Computed values

* Mg2CdZnO4 (space group Pm): r²SCAN Voigt–Reuss–Hill shear modulus 37.73 GPa, isotropic Young's modulus in the Voigt–Reuss–Hill (VRH) scheme 102.7 GPa, Poisson's ratio from the Hill-averaged bulk and shear moduli 0.361, polycrystalline longitudinal sound velocity 6.083 km/s, isotropic aggregate VS 2.835 km/s
* beta-Ge3N4: MS2 (remark: doubtful: it includes the strain energy of another functional's geometry) formation energy per atom -0.1 eV atom⁻¹ [expt.: Ge3N4 (phase not stated): formation enthalpy = -15.1 kcal/mol (298 K)]